Simulation summary

| formula | symmetry | system | method | remark | result |
|---|---|---|---|---|---|
| fluorite-type AuGa2(111) surface | - | slab thickness = 10.7 Å | PBE+D3(BJ) | - | density of states within about 0.2 eV of the Fermi energy 0.468 states/eV per atom |
| rhombohedral ordered AlP0.2As0.8 | R3m | cadmium substitutional on aluminum (CdAl) (site 1 of 5), 1/15 substitution | PET-OMat-S (machine-learned potential) | - | substitution energy E_sub 1.37 eV |
| triclinic ordered AlSb0.2P0.6As0.2 | P1 | - | MACE-MPA-0 (machine-learned potential) | - | polycrystalline shear modulus in the Voigt-Reuss-Hill approximation 40.12 GPa; Hill-averaged Young's modulus 104.0 GPa; maximum zone-centre phonon frequency ω_max of the modelled cell 397.3 cm-1; E_mix (ref. Al5P4As and Al5Sb4As, both I-4) 20.32 meV atom⁻¹ |
| tetragonal ordered K0.5Na0.5AlTe2 | I422 | - | rev-vdW-DF2 | - | ΔEf -0.74 eV/atom |
| tetragonal Si3CGe2(100) surface | I-4m2 | slab thickness = 9.1 Å | PBE | doubtful: it includes the strain energy of another functional's geometry | E_surf 0.83 J/m² |
| rhombohedral Hf2CN | R-3m | - | LDA | - | ΔEf -1.73 eV/atom |
| ScInN2 | P4/mmm | (110) surface, 11.4 Å film | LAK | doubtful: it includes the strain energy of another functional's geometry | E_surf 0.94 J/m² |
| Sc2In2GaN5 | Cm | neutral In-on-Sc antisite (site 1 of 2), 30-atom cell, from the pure elements | r2SCAN | - | ΔEf 4.53 eV |